Simulation summary

At the DD-PBE0 on HSE06 geometries level, Ge on In's site next to Mg on In's site in bixbyite In2O3 (space group Ia-3) (charge +1, spin 1/2, on the In site with 6 O at a mean 2.18 Å and the In site with 6 O at a mean 2.19 Å, about C1 symmetry, nucleus: In with 5 O at 2.09 to 2.19 Å, 2.6 Å from the atom with the most spin) (remark: a lower, rearranged state exists; the isotropic part lacks core polarization) shows an isotropic ¹¹⁵In hyperfine coupling a of -183 MHz and an axial ¹¹⁵In hyperfine coupling b (A∥ = a + 2b) of 1.40 MHz.
According to PBEsol on HSE06 geometries, C on P's site next to P on In's site in zinc-blende InP (space group F-43m) (charge 0, spin 1/2, about Cs symmetry, nucleus: In with 4 P at 2.56 to 2.58 Å, 2.58 Å from the atom with the most spin) (remark: the isotropic part lacks core polarization) has an isotropic ¹¹⁵In hyperfine coupling a of 230 MHz and an axial ¹¹⁵In hyperfine coupling b (A∥ = a + 2b) of 10.4 MHz.